RbAlO2 in I-42d; r2SCAN+D3(BJ); orientationally averaged effective hole mass (harmonic average) 1.817 m_0